Calculated properties

Y₃SbO₆ (No. 148) / TM (remark: doubtful: it includes the strain energy of another functional's geometry) / formation energy: -3.01 eV/atom
Ir2Zn2B (P4/mbm), (100) surface, 8.5 Å film / DFT-r2SCAN / surface energy: 2.47 J/m2